Relaxed structures from a DFT study of the reaction O-H* + SiH(NMe2)3 → O-SiH(NMe2)2* + HNMe2 (first ligand exchange) on chlorinated α-Al2O3(0001), with 5.1 terminal Cl and 5.1 bridging OH per nm²

They can include metastable forms and reference structures, such as a clean host or a free molecule. Learned potentials proposed many of the starting structures, and made any amorphous part.

A slab (Al56C6Cl14H33N3O84Si), relaxed in r2SCAN+rVV10 with the first 49 atoms held:
197
Lattice="12.5758 0 0 -6.2879 10.891 0 0 0 32.5" pbc="T T F"
Cl 7.958 1.451 6
Cl 3.473 2.996 6
Cl -1.035 4.543 6
Cl 7.07 6.114 6
Cl 2.557 7.667 6
Cl -1.926 9.218 6
Cl 6.163 10.778 6.001
H 1.761 1.189 7.833
H 9.84 2.75 7.829
H 5.354 4.301 7.833
H 0.86 5.86 7.831
H -3.632 7.416 7.831
H 4.453 8.972 7.831
H -0.038 10.528 7.832
Al 7.937 1.525 8.087
Al 3.446 3.079 8.087
Al -1.046 4.635 8.087
Al 7.04 6.192 8.087
Al 2.547 7.748 8.087
Al -1.944 9.303 8.087
Al 6.141 10.86 8.087
O 1.212 1.088 8.631
O 9.296 2.645 8.631
O 4.805 4.2 8.631
O 0.312 5.756 8.629
O -4.177 7.312 8.631
O 3.905 8.868 8.629
O -0.585 10.424 8.63
O 10.987 0.624 8.8
O 3.785 1.535 8.829
O 6.496 2.179 8.801
O -0.706 3.09 8.828
O 2.005 3.735 8.8
O 7.377 4.646 8.828
O -2.487 5.291 8.801
O 2.886 6.202 8.827
O 5.598 6.847 8.8
O -1.605 7.758 8.828
O 1.106 8.403 8.801
O 6.479 9.314 8.828
O -3.385 9.959 8.801
O 1.988 10.87 8.827
Al 5.338 1.126 9.641
Al 0.847 2.682 9.64
Al 8.931 4.238 9.641
Al 4.44 5.794 9.639
Al -0.051 7.349 9.64
Al -4.543 8.906 9.641
Al 3.542 10.462 9.64
Al 2.734 0.521 9.986
Al 10.819 2.078 9.986
Al 6.328 3.632 9.986
Al 1.836 5.188 9.986
Al -2.654 6.744 9.988
Al 5.429 8.299 9.985
Al 0.938 9.855 9.986
O 4.307 0.078 10.877
O 6.747 0.545 10.91
O 9.609 0.965 10.921
O -0.185 1.636 10.878
O 2.254 2.103 10.91
O 5.119 2.52 10.92
O 7.902 3.192 10.879
O 10.342 3.662 10.919
O 0.626 4.077 10.926
O 3.411 4.745 10.876
O 5.85 5.213 10.912
O 8.713 5.632 10.928
O -1.083 6.301 10.885
O 1.355 6.768 10.913
O 4.221 7.187 10.92
O 7.004 7.856 10.88
O -3.135 8.325 10.914
O -0.272 8.742 10.925
O 2.512 9.413 10.878
O 4.949 9.882 10.91
O -4.763 10.3 10.921
Al 12.561 0.005 11.731
Al 8.071 1.56 11.733
Al 3.581 3.114 11.732
Al -0.91 4.673 11.749
Al 7.173 6.225 11.739
Al 2.682 7.78 11.734
Al -1.81 9.34 11.737
Al 5.409 1.028 12.242
Al 0.913 2.589 12.242
Al 9.005 4.143 12.249
Al 4.512 5.695 12.242
Al 0.015 7.255 12.25
Al -4.475 8.807 12.243
Al 3.61 10.363 12.244
O 3.867 1.624 13.049
O 2.974 6.291 13.049
O 8.359 0.063 13.058
O 11.223 0.489 13.065
O 1.084 0.957 13.093
O 6.734 2.041 13.061
O 9.176 2.51 13.101
O -0.621 3.185 13.067
O 2.241 3.6 13.066
O 4.684 4.065 13.1
O 7.467 4.737 13.065
O -2.249 5.162 13.092
O 0.185 5.623 13.112
O 5.836 6.707 13.067
O 8.273 7.178 13.112
O -1.529 7.844 13.065
O 1.344 8.268 13.069
O 3.784 8.731 13.099
O 6.562 9.402 13.051
O -3.15 9.822 13.068
O -0.713 10.29 13.1
Al 2.656 0.517 13.985
Al 10.746 2.07 14.005
Al 6.256 3.619 14.004
Al 1.765 5.177 13.995
Al -2.737 6.743 14.011
Al 5.356 8.289 13.996
Al 0.859 9.844 14.009
Al 8.141 1.457 14.327
Al 3.651 3.019 14.329
Al 7.244 6.127 14.344
Al 2.757 7.686 14.331
Al -1.751 9.246 14.337
Al 6.338 10.798 14.325
Al -0.838 4.586 14.361
O 5.197 2.602 15.146
O -0.204 8.829 15.138
O -4.68 10.393 15.133
O 6.982 0.411 15.178
O 9.689 1.047 15.151
O 2.494 1.965 15.17
O -1.995 3.526 15.193
O 0.717 4.156 15.166
O 6.086 5.077 15.188
O 8.8 5.717 15.18
O 1.598 6.623 15.157
O 4.306 7.268 15.151
O -2.907 8.197 15.2
O 5.185 9.745 15.173
O 7.761 3.051 15.321
O 6.871 7.72 15.346
O -0.314 1.493 15.352
O 3.287 4.607 15.351
O -1.173 6.178 15.441
O 2.388 9.26 15.377
O -2.106 10.839 15.363
Al 5.545 1.066 15.896
Al 1.052 2.603 15.891
Al 9.124 4.154 15.895
Al 4.641 5.728 15.898
Al 0.197 7.319 15.906
Al -4.363 8.857 15.89
Al 3.742 10.394 15.897
H 7.254 2.929 16.145
H 2.734 4.503 16.145
H 6.325 7.628 16.147
H -2.671 10.748 16.149
H 11.734 1.364 16.16
H -1.765 6.1 16.211
H 1.894 9.083 16.206
Cl 0.652 7.722 17.916
Cl 5.575 1.203 17.982
Cl 1.067 2.599 17.981
Cl 8.994 4.009 17.974
Cl 4.604 5.807 17.988
Cl -4.546 9.027 17.962
Cl 3.801 10.517 17.983
H -2.369 6.836 18.665
H -1.499 9.235 19.103
H -0.909 4.665 19.214
H 0.737 5.238 19.533
H 7.537 6.84 19.716
H -2.616 10.36 19.888
C -0.238 5.033 19.995
H 7.184 5.128 19.986
C -1.913 9.536 20.067
Si -2.323 6.816 20.174
C 7.628 6.025 20.436
N -0.786 6.215 20.617
H -0.095 4.212 20.714
N -2.576 8.42 20.702
H -1.085 9.932 20.673
N 9.015 5.809 20.789
H 1.051 7.112 21.126
H 8.891 3.736 21.167
H 7.023 6.286 21.317
C 9.219 4.668 21.649
C 0.092 6.831 21.584
H -4.064 9.522 21.702
H -2.301 4.571 21.902
C -3.283 8.778 21.911
H -0.369 7.733 21.988
H -3.755 7.896 22.344
H 0.313 6.155 22.422
H 8.652 4.769 22.585
H -2.61 9.212 22.665

A slab (Al56C6Cl14H33N3O84Si), relaxed in r2SCAN+rVV10 with the first 49 atoms held:
197
Lattice="12.5758 0 0 -6.2879 10.891 0 0 0 32.5" pbc="T T F"
Cl 7.958 1.451 6
Cl 3.473 2.996 6
Cl -1.035 4.543 6
Cl 7.07 6.114 6
Cl 2.557 7.667 6
Cl -1.926 9.218 6
Cl 6.163 10.778 6.001
H 1.761 1.189 7.833
H 9.84 2.75 7.829
H 5.354 4.301 7.833
H 0.86 5.86 7.831
H -3.632 7.416 7.831
H 4.453 8.972 7.831
H -0.038 10.528 7.832
Al 7.937 1.525 8.087
Al 3.446 3.079 8.087
Al -1.046 4.635 8.087
Al 7.04 6.192 8.087
Al 2.547 7.748 8.087
Al -1.944 9.303 8.087
Al 6.141 10.86 8.087
O 1.212 1.088 8.631
O 9.296 2.645 8.631
O 4.805 4.2 8.631
O 0.312 5.756 8.629
O -4.177 7.312 8.631
O 3.905 8.868 8.629
O -0.585 10.424 8.63
O 10.987 0.624 8.8
O 3.785 1.535 8.829
O 6.496 2.179 8.801
O -0.706 3.09 8.828
O 2.005 3.735 8.8
O 7.377 4.646 8.828
O -2.487 5.291 8.801
O 2.886 6.202 8.827
O 5.598 6.847 8.8
O -1.605 7.758 8.828
O 1.106 8.403 8.801
O 6.479 9.314 8.828
O -3.385 9.959 8.801
O 1.988 10.87 8.827
Al 5.338 1.126 9.641
Al 0.847 2.682 9.64
Al 8.931 4.238 9.641
Al 4.44 5.794 9.639
Al -0.051 7.349 9.64
Al -4.543 8.906 9.641
Al 3.542 10.462 9.64
Al 2.734 0.52 9.986
Al 10.819 2.077 9.986
Al 6.328 3.632 9.986
Al 1.837 5.188 9.985
Al -2.655 6.744 9.987
Al 5.43 8.299 9.985
Al 0.938 9.855 9.986
O 4.308 0.078 10.879
O 6.746 0.545 10.911
O 9.609 0.965 10.922
O -0.185 1.636 10.878
O 2.254 2.102 10.91
O 5.119 2.519 10.921
O 7.902 3.191 10.879
O 10.34 3.661 10.916
O 0.627 4.077 10.924
O 3.411 4.745 10.876
O 5.85 5.213 10.912
O 8.713 5.632 10.926
O -1.083 6.302 10.882
O 1.355 6.769 10.911
O 4.222 7.188 10.92
O 7.003 7.857 10.88
O -3.135 8.325 10.914
O -0.272 8.742 10.925
O 2.512 9.413 10.878
O 4.949 9.882 10.911
O -4.763 10.299 10.922
Al 12.562 0.004 11.734
Al 8.07 1.56 11.734
Al 3.58 3.114 11.733
Al -0.91 4.673 11.743
Al 7.173 6.226 11.739
Al 2.682 7.781 11.734
Al -1.811 9.339 11.737
Al 5.408 1.028 12.244
Al 0.913 2.587 12.243
Al 9.003 4.143 12.247
Al 4.512 5.696 12.242
Al 0.016 7.255 12.248
Al -4.474 8.808 12.244
Al 3.61 10.364 12.244
O 2.974 6.291 13.048
O 8.359 0.064 13.059
O 11.223 0.489 13.068
O 1.084 0.957 13.097
O 3.867 1.624 13.053
O 6.733 2.041 13.063
O 9.173 2.51 13.102
O -0.624 3.183 13.062
O 2.242 3.599 13.064
O 4.683 4.065 13.1
O 7.465 4.737 13.062
O -2.25 5.16 13.084
O 0.185 5.623 13.104
O 5.837 6.71 13.068
O 8.274 7.179 13.109
O -1.526 7.845 13.063
O 1.344 8.269 13.068
O 3.784 8.733 13.1
O 6.562 9.403 13.054
O -3.149 9.822 13.069
O -0.711 10.289 13.103
Al 2.657 0.515 13.992
Al 10.743 2.071 14.003
Al 6.255 3.621 14.001
Al 1.763 5.178 13.991
Al -2.734 6.741 14.009
Al 5.356 8.291 13.998
Al 0.86 9.844 14.008
Al 8.139 1.458 14.331
Al 3.649 3.018 14.331
Al -0.842 4.582 14.349
Al 7.243 6.129 14.341
Al 2.757 7.685 14.33
Al -1.746 9.244 14.338
Al -6.237 10.8 14.331
O 5.198 2.604 15.149
O -0.198 8.827 15.148
O -4.681 10.391 15.14
O 6.982 0.411 15.182
O 9.69 1.049 15.153
O 2.492 1.966 15.176
O -1.998 3.526 15.19
O 0.713 4.158 15.152
O 6.086 5.078 15.184
O 8.799 5.718 15.171
O 1.598 6.624 15.154
O 4.306 7.27 15.152
O -2.904 8.195 15.195
O 5.185 9.746 15.178
O 7.763 3.052 15.329
O 3.284 4.607 15.35
O -0.311 1.497 15.36
O -1.185 6.175 15.411
O 6.875 7.722 15.355
O 2.388 9.265 15.372
O -2.108 10.836 15.359
Al 5.541 1.065 15.897
Al 1.051 2.615 15.894
Al 9.123 4.16 15.895
Al 4.64 5.726 15.895
Al 0.188 7.302 15.902
Al -4.353 8.854 15.896
Al 3.742 10.396 15.898
H 7.243 2.94 16.145
H 2.738 4.501 16.149
H 11.723 1.382 16.161
H -1.762 6.083 16.19
H 6.325 7.622 16.152
H 1.878 9.109 16.191
H -2.664 10.74 16.152
Cl 0.532 7.56 17.948
Cl 5.534 1.176 17.984
Cl 1.061 2.702 17.983
Cl 9.005 4.097 17.978
Cl 4.607 5.792 17.984
Cl -4.457 9.022 17.975
Cl 3.775 10.508 17.986
H -2.383 6.927 18.901
H -1.648 9.316 19.245
H -0.665 5.142 19.369
H 6.696 6.93 19.921
H -1.274 3.605 19.999
H 7.702 5.49 20.155
H -0.183 9.662 20.17
C -0.985 4.626 20.277
C -1.239 9.377 20.255
Si -2.49 6.912 20.395
C 7.371 6.419 20.622
H -1.76 10.194 20.779
H -0.113 4.557 20.944
N -2.088 5.329 20.895
N -1.381 8.106 20.927
H -5.103 9.1 20.923
N -4.071 7.25 20.968
H 6.783 6.158 21.513
C -4.459 8.5 21.583
H 9.544 3.667 21.778
H -3.578 9.092 21.828
C -2.627 4.651 22.052
H 0.264 8.322 22.217
C -0.805 8.079 22.254
H 9.146 5.242 22.493
H 7.557 8.322 22.51
H -0.91 7.083 22.688
H -1.859 4.486 22.821
H -1.284 8.8 22.935

A slab (Al56C6Cl14H33N3O84Si), relaxed in r2SCAN+rVV10 with the first 49 atoms held:
197
Lattice="12.5758 0 0 -6.2879 10.891 0 0 0 32.5" pbc="T T F"
Cl 7.958 1.451 6
Cl 3.473 2.996 6
Cl -1.035 4.543 6
Cl 7.07 6.114 6
Cl 2.557 7.667 6
Cl -1.926 9.218 6
Cl 6.163 10.778 6.001
H 1.761 1.189 7.833
H 9.84 2.75 7.829
H 5.354 4.301 7.833
H 0.86 5.86 7.831
H -3.632 7.416 7.831
H 4.453 8.972 7.831
H -0.038 10.528 7.832
Al 7.937 1.525 8.087
Al 3.446 3.079 8.087
Al -1.046 4.635 8.087
Al 7.04 6.192 8.087
Al 2.547 7.748 8.087
Al -1.944 9.303 8.087
Al 6.141 10.86 8.087
O 1.212 1.088 8.631
O 9.296 2.645 8.631
O 4.805 4.2 8.631
O 0.312 5.756 8.629
O -4.177 7.312 8.631
O 3.905 8.868 8.629
O -0.585 10.424 8.63
O 10.987 0.624 8.8
O 3.785 1.535 8.829
O 6.496 2.179 8.801
O -0.706 3.09 8.828
O 2.005 3.735 8.8
O 7.377 4.646 8.828
O -2.487 5.291 8.801
O 2.886 6.202 8.827
O 5.598 6.847 8.8
O -1.605 7.758 8.828
O 1.106 8.403 8.801
O 6.479 9.314 8.828
O -3.385 9.959 8.801
O 1.988 10.87 8.827
Al 5.338 1.126 9.641
Al 0.847 2.682 9.64
Al 8.931 4.238 9.641
Al 4.44 5.794 9.639
Al -0.051 7.349 9.64
Al -4.543 8.906 9.641
Al 3.542 10.462 9.64
Al 2.735 0.52 9.986
Al 10.819 2.077 9.986
Al 6.328 3.632 9.988
Al 1.837 5.188 9.987
Al -2.654 6.743 9.987
Al 5.43 8.299 9.986
Al 0.938 9.856 9.987
O 4.307 0.079 10.88
O 6.746 0.545 10.912
O 9.61 0.965 10.923
O -0.185 1.635 10.881
O 2.254 2.102 10.913
O 5.119 2.52 10.924
O 7.901 3.191 10.881
O 10.34 3.658 10.915
O 0.628 4.076 10.925
O 3.409 4.746 10.879
O 5.848 5.213 10.913
O 8.713 5.633 10.925
O -1.082 6.302 10.881
O 1.357 6.768 10.913
O 4.221 7.188 10.923
O 7.002 7.858 10.88
O -3.135 8.325 10.913
O -0.271 8.744 10.924
O 2.511 9.414 10.88
O 4.95 9.881 10.912
O -4.762 10.3 10.924
Al 12.562 0.003 11.736
Al 8.071 1.56 11.737
Al 3.579 3.115 11.737
Al -0.91 4.67 11.739
Al 7.174 6.226 11.737
Al 2.682 7.783 11.736
Al -1.81 9.338 11.735
Al 5.406 1.029 12.244
Al 0.915 2.586 12.245
Al 9.002 4.141 12.246
Al 4.511 5.697 12.245
Al 0.018 7.253 12.245
Al -4.474 8.809 12.244
Al 3.612 10.364 12.245
O 8.361 0.067 13.06
O 11.223 0.487 13.069
O 1.087 0.955 13.104
O 3.868 1.624 13.059
O 6.733 2.043 13.068
O 9.173 2.51 13.104
O -0.622 3.182 13.061
O 2.241 3.599 13.07
O 4.681 4.066 13.104
O 7.463 4.736 13.06
O -2.25 5.156 13.074
O 0.188 5.623 13.106
O 2.972 6.291 13.057
O 5.834 6.711 13.07
O 8.273 7.179 13.104
O -1.523 7.847 13.057
O 1.344 8.267 13.068
O 3.782 8.734 13.102
O 6.564 9.404 13.058
O -3.15 9.823 13.07
O -0.71 10.291 13.101
Al 2.659 0.513 14.003
Al 10.744 2.069 14.004
Al 6.253 3.623 14.003
Al 1.763 5.18 13.999
Al -2.731 6.738 14
Al 5.355 8.291 14.001
Al 0.861 9.848 14.002
Al 8.14 1.461 14.335
Al 3.649 3.019 14.337
Al -0.841 4.577 14.342
Al 7.243 6.13 14.337
Al 2.752 7.686 14.334
Al -1.743 9.244 14.332
Al -6.232 10.798 14.334
O -0.193 8.832 15.145
O 6.982 0.412 15.183
O 9.69 1.05 15.157
O 2.492 1.968 15.185
O 5.199 2.606 15.156
O -1.999 3.525 15.186
O 0.711 4.161 15.16
O 6.086 5.08 15.184
O 8.796 5.72 15.158
O 1.595 6.633 15.177
O 4.303 7.274 15.155
O -2.897 8.191 15.182
O 5.187 9.746 15.18
O -4.682 10.386 15.158
O 7.77 3.054 15.347
O -0.313 1.498 15.353
O 3.284 4.612 15.355
O -1.199 6.169 15.375
O 6.877 7.723 15.358
O 2.384 9.273 15.36
O -2.109 10.835 15.354
Al 5.54 1.062 15.898
Al 1.047 2.616 15.899
Al 9.129 4.173 15.896
Al 4.644 5.731 15.898
Al 0.161 7.298 15.895
Al -4.339 8.842 15.899
Al 3.744 10.396 15.897
H 11.725 1.387 16.157
H 7.236 2.946 16.154
H 2.737 4.508 16.153
H -1.756 6.065 16.166
H 6.333 7.615 16.158
H 1.855 9.15 16.169
H -2.649 10.726 16.156
Cl 5.518 1.138 17.985
Cl 1.01 2.671 17.987
Cl 9.079 4.227 17.981
Cl 4.631 5.81 17.986
Cl 0.245 7.478 17.974
Cl -4.337 8.914 17.987
Cl 3.75 10.47 17.983
H -2.322 6.513 19.435
H -0.278 5.019 19.662
H 10.774 2.876 19.932
H 9.835 1.434 20.346
C -2.439 6.436 20.523
H 11.574 1.477 20.672
C 10.658 2.085 20.67
C -0.468 5.068 20.743
H -3.506 6.492 20.747
N -1.883 5.197 21.018
H -1.947 7.317 20.964
H 0.104 5.922 21.136
H -0.072 4.156 21.194
N 10.408 2.645 21.983
H 8.46 4.593 22.052
Si 9.903 4.266 22.23
H 9.438 0.912 22.706
C 10.237 1.613 22.986
H 11.157 1.026 23.106
H 9.981 2.053 23.949
H -0.51 3.653 23.889
N -2.378 4.599 23.89
H 8.421 5.672 24.16
C -1.095 4.336 24.507
H -0.51 5.256 24.649
C 9.372 5.499 24.665
H -2.719 6.473 24.824
H -1.221 3.872 25.494
H 9.157 5.076 25.655

A slab (Al56C6Cl14H33N3O84Si), relaxed in r2SCAN+rVV10 with the first 49 atoms held:
197
Lattice="12.5758 0 0 -6.2879 10.891 0 0 0 32.5" pbc="T T F"
Cl 7.958 1.451 6
Cl 3.473 2.996 6
Cl -1.035 4.543 6
Cl 7.07 6.114 6
Cl 2.557 7.667 6
Cl -1.926 9.218 6
Cl 6.163 10.778 6.001
H 1.761 1.189 7.833
H 9.84 2.75 7.829
H 5.354 4.301 7.833
H 0.86 5.86 7.831
H -3.632 7.416 7.831
H 4.453 8.972 7.831
H -0.038 10.528 7.832
Al 7.937 1.525 8.087
Al 3.446 3.079 8.087
Al -1.046 4.635 8.087
Al 7.04 6.192 8.087
Al 2.547 7.748 8.087
Al -1.944 9.303 8.087
Al 6.141 10.86 8.087
O 1.212 1.088 8.631
O 9.296 2.645 8.631
O 4.805 4.2 8.631
O 0.312 5.756 8.629
O -4.177 7.312 8.631
O 3.905 8.868 8.629
O -0.585 10.424 8.63
O 10.987 0.624 8.8
O 3.785 1.535 8.829
O 6.496 2.179 8.801
O -0.706 3.09 8.828
O 2.005 3.735 8.8
O 7.378 4.646 8.828
O -2.487 5.291 8.801
O 2.886 6.202 8.827
O 5.598 6.847 8.8
O -1.605 7.758 8.828
O 1.106 8.403 8.801
O 6.479 9.314 8.828
O -3.385 9.958 8.801
O 1.988 10.87 8.827
Al 5.338 1.126 9.641
Al 0.847 2.682 9.64
Al 8.931 4.238 9.641
Al 4.44 5.794 9.639
Al -0.051 7.35 9.64
Al -4.543 8.906 9.64
Al 3.542 10.462 9.64
Al 2.735 0.52 9.987
Al 10.819 2.076 9.985
Al 6.327 3.632 9.985
Al 1.836 5.189 9.986
Al -2.655 6.744 9.986
Al 5.43 8.299 9.986
Al 0.939 9.855 9.987
O 4.309 0.077 10.881
O 6.746 0.545 10.913
O 9.609 0.963 10.923
O -0.183 1.633 10.878
O 2.255 2.102 10.911
O 5.118 2.52 10.922
O 7.9 3.19 10.878
O 10.339 3.657 10.91
O 0.626 4.076 10.922
O 3.408 4.748 10.877
O 5.847 5.215 10.91
O 8.711 5.632 10.922
O -1.081 6.303 10.879
O 1.358 6.772 10.915
O 4.22 7.188 10.923
O 7.004 7.857 10.878
O -3.133 8.325 10.914
O -0.27 8.744 10.927
O 2.51 9.413 10.881
O 4.949 9.881 10.912
O -4.761 10.299 10.922
Al 12.563 0.002 11.734
Al 8.07 1.56 11.736
Al 3.579 3.117 11.733
Al -0.913 4.671 11.733
Al 7.173 6.226 11.735
Al 2.683 7.784 11.742
Al -1.809 9.337 11.741
Al 5.406 1.029 12.245
Al 0.916 2.584 12.244
Al 9 4.14 12.243
Al 4.507 5.699 12.242
Al 0.02 7.254 12.246
Al -4.47 8.808 12.244
Al 3.609 10.367 12.246
O 8.355 0.066 13.06
O 11.225 0.488 13.067
O 1.089 0.953 13.101
O 3.866 1.623 13.054
O 6.732 2.043 13.067
O 9.169 2.51 13.1
O -0.623 3.175 13.057
O 2.24 3.6 13.067
O 4.678 4.069 13.096
O 7.46 4.736 13.055
O -2.25 5.153 13.062
O 0.191 5.621 13.1
O 2.97 6.295 13.061
O 5.835 6.712 13.067
O 8.276 7.177 13.104
O -1.516 7.849 13.064
O 1.343 8.271 13.083
O 3.779 8.735 13.105
O 6.567 9.403 13.051
O -3.145 9.822 13.072
O -0.709 10.29 13.112
Al 2.66 0.512 13.999
Al 10.741 2.065 14.005
Al 6.249 3.627 13.993
Al 1.761 5.181 14.001
Al -2.727 6.732 14.003
Al 5.356 8.291 13.993
Al 0.86 9.852 14.007
Al 8.134 1.465 14.335
Al 3.643 3.021 14.329
Al -0.844 4.568 14.328
Al 7.243 6.131 14.336
Al 2.753 7.693 14.348
Al -1.737 9.241 14.346
Al -6.227 10.797 14.332
O 9.683 1.048 15.141
O 5.197 2.611 15.134
O 6.978 0.413 15.19
O 2.49 1.967 15.178
O -2.001 3.521 15.179
O 0.707 4.16 15.151
O 6.084 5.079 15.178
O 8.792 5.713 15.152
O 1.598 6.637 15.187
O 4.307 7.271 15.156
O -2.896 8.189 15.185
O -0.181 8.826 15.177
O 5.191 9.738 15.161
O -4.676 10.382 15.152
O -1.22 6.162 15.326
O -0.308 1.486 15.37
O 7.772 3.053 15.359
O 3.28 4.61 15.355
O 6.881 7.72 15.36
O 2.408 9.286 15.406
O -2.102 10.833 15.368
Al 5.534 1.08 15.895
Al 1.047 2.617 15.898
Al 9.134 4.171 15.896
Al 4.642 5.726 15.895
Al 0.143 7.264 15.893
Al -4.338 8.841 15.9
Al 3.776 10.417 15.9
H -1.738 6.046 16.143
H 11.757 1.336 16.19
H 7.229 2.945 16.161
H 2.74 4.495 16.157
H 6.327 7.616 16.153
H 1.826 9.199 16.18
H -2.654 10.731 16.163
Cl 5.492 1.295 17.97
Cl 1.069 2.718 17.985
Cl 9.13 4.26 17.985
Cl 4.632 5.798 17.984
Cl 0.032 7.147 17.976
Cl -4.327 8.938 17.988
Cl 4.073 10.69 17.951
H 1.164 10.013 18.954
H 2.591 8.155 19.181
H -1.121 9.411 19.261
H 9.808 2.102 20.16
H 7.447 2.904 20.159
C 2.95 8.106 20.21
H 4.047 8.055 20.18
C -1.393 9.587 20.301
H -2.293 10.218 20.311
Si 1.296 10.347 20.404
H 2.587 7.163 20.645
H -1.665 8.619 20.747
H 10.158 0.518 20.873
N 8.125 1.022 20.851
H 6.206 1.864 20.877
C 9.521 1.397 20.952
C 7.247 2.172 20.953
N 2.508 9.262 20.954
N -0.309 10.231 21.005
H 9.723 1.886 21.915
H 7.388 2.684 21.914
C 2.975 9.262 22.324
H 4.072 9.229 22.367
C -0.632 10.529 22.384
H 4.776 0.291 22.45
H 2.648 10.168 22.838
H 6.489 0.151 22.869
H 2.598 8.395 22.886
H -0.854 9.619 22.959

A slab (Al56C4Cl14H26N2O84Si), relaxed in r2SCAN+rVV10 with the first 49 atoms held:
187
Lattice="12.5758 0 0 -6.2879 10.891 0 0 0 32.5" pbc="T T F"
Cl 7.958 1.451 6
Cl 3.473 2.996 6
Cl -1.035 4.543 6
Cl 7.07 6.114 6
Cl 2.557 7.667 6
Cl -1.926 9.218 6
Cl 6.163 10.778 6.001
H 1.761 1.189 7.833
H 9.84 2.75 7.829
H 5.354 4.301 7.833
H 0.86 5.86 7.831
H -3.632 7.416 7.831
H 4.453 8.972 7.831
H -0.038 10.528 7.832
Al 7.937 1.525 8.087
Al 3.446 3.079 8.087
Al -1.046 4.635 8.087
Al 7.04 6.192 8.087
Al 2.547 7.748 8.087
Al -1.944 9.303 8.087
Al 6.141 10.86 8.087
O 1.212 1.088 8.631
O 9.296 2.645 8.631
O 4.805 4.2 8.631
O 0.312 5.756 8.629
O -4.177 7.312 8.631
O 3.905 8.868 8.629
O -0.585 10.424 8.63
O 10.987 0.624 8.8
O 3.785 1.535 8.829
O 6.496 2.179 8.801
O -0.706 3.09 8.828
O 2.005 3.735 8.8
O 7.377 4.646 8.828
O -2.487 5.291 8.801
O 2.886 6.202 8.827
O 5.598 6.847 8.8
O -1.605 7.758 8.828
O 1.106 8.403 8.801
O 6.479 9.314 8.828
O -3.385 9.959 8.801
O 1.988 10.87 8.827
Al 5.338 1.126 9.641
Al 0.847 2.682 9.64
Al 8.931 4.238 9.641
Al 4.44 5.794 9.639
Al -0.051 7.349 9.64
Al -4.543 8.906 9.641
Al 3.542 10.462 9.64
Al 2.734 0.523 9.986
Al 10.819 2.078 9.984
Al 6.322 3.633 9.981
Al 1.836 5.189 9.989
Al -2.652 6.742 9.987
Al 5.429 8.299 9.989
Al 0.938 9.854 9.984
O 4.303 0.076 10.884
O 6.74 0.542 10.898
O 9.608 0.961 10.912
O -0.185 1.637 10.879
O 2.253 2.106 10.912
O 5.113 2.525 10.91
O 7.897 3.198 10.872
O 10.343 3.663 10.91
O 0.627 4.075 10.928
O 3.407 4.749 10.88
O 5.847 5.213 10.915
O 8.712 5.639 10.927
O -1.086 6.301 10.893
O 1.356 6.769 10.917
O 4.219 7.184 10.925
O 7.011 7.852 10.888
O -3.13 8.322 10.923
O -0.272 8.74 10.925
O 2.509 9.414 10.873
O 4.95 9.882 10.906
O -4.756 10.298 10.924
Al 12.561 0.004 11.728
Al 8.066 1.556 11.717
Al 3.58 3.119 11.731
Al 7.167 6.216 11.741
Al 2.678 7.792 11.742
Al -1.8 9.342 11.738
Al -0.905 4.664 11.759
Al 5.411 1.026 12.241
Al 8.995 4.127 12.231
Al 4.498 5.709 12.249
Al -4.469 8.806 12.246
Al 3.603 10.371 12.243
Al 0.911 2.596 12.252
Al 0.029 7.25 12.258
O 8.342 0.07 13.045
O 3.87 1.638 13.035
O 6.722 2.05 13.026
O 9.181 2.498 13.046
O 6.568 9.401 13.041
O 11.232 0.491 13.061
O 1.093 0.956 13.091
O -0.624 3.186 13.085
O 2.233 3.613 13.084
O 4.683 4.083 13.099
O 7.49 4.782 13.067
O -2.272 5.134 13.078
O 0.162 5.612 13.108
O 2.956 6.292 13.074
O 5.846 6.723 13.071
O -1.521 7.853 13.077
O 1.332 8.273 13.075
O 3.777 8.727 13.07
O -3.137 9.793 13.09
O -0.704 10.287 13.11
O 8.307 7.189 13.162
Al -2.669 6.697 13.918
Al 2.675 0.52 13.964
Al 10.729 2.078 13.988
Al 6.267 3.642 13.987
Al 1.723 5.194 14.027
Al 5.331 8.299 13.967
Al 0.875 9.855 14.059
Al 8.125 1.481 14.29
Al 3.65 3.039 14.325
Al 2.715 7.691 14.344
Al -1.731 9.254 14.348
Al -6.217 10.798 14.319
Al -0.883 4.611 14.411
Al 7.265 6.151 14.369
O 9.674 1.06 15.1
O 5.199 2.639 15.141
O 7.751 3.14 15.122
O 4.288 7.282 15.149
O 5.198 9.737 15.139
O -4.647 10.368 15.106
O 6.966 0.465 15.199
O 2.499 1.964 15.152
O 10.547 3.496 15.203
O 0.68 4.159 15.201
O 6.093 5.109 15.181
O 1.511 6.643 15.175
O -0.21 8.861 15.196
O 8.854 5.741 15.311
O -2.878 8.154 15.331
O 2.41 9.321 15.288
O -2.117 10.871 15.299
O -0.279 1.458 15.413
O 3.277 4.619 15.384
O -1.303 6.201 15.393
O 6.891 7.718 15.399
Al 3.758 10.424 15.843
Al 5.522 1.114 15.914
Al 1.068 2.599 15.889
Al 4.643 5.744 15.89
H 7.306 2.914 15.981
Al -4.413 8.891 15.991
Al 9.124 3.99 16.096
Al 0.173 7.389 16.097
H -2.723 10.886 16.062
H 11.795 1.241 16.226
H 2.76 4.461 16.194
H 6.277 7.632 16.151
H 2.036 9.006 16.195
Si -2.547 6.607 16.611
H -1.947 9.399 17.158
H -3.721 7.228 17.282
H -0.691 4.398 17.419
N -2.714 5.033 17.568
N -1.184 7.461 17.567
Cl 8.218 2.563 17.676
Cl 1.72 8.08 17.693
H 10.758 3.138 17.941
Cl 4.172 10.742 17.886
Cl 5.021 1.184 17.962
Cl 1.358 2.727 17.977
C -1.569 4.198 18.025
Cl 4.794 5.848 17.984
C -1.51 8.847 17.975
Cl -4.907 9.438 17.977
H 7.885 5.412 18.315
H -0.597 9.359 18.275
C 8.898 5.27 18.693
H -0.052 5.986 18.652
C -0.706 6.832 18.836
H -2.218 8.845 18.805
H -1.33 4.386 19.068
H 8.892 4.403 19.345
H -3.406 6.16 19.26
H -0.124 7.57 19.38
H -1.542 6.53 19.462
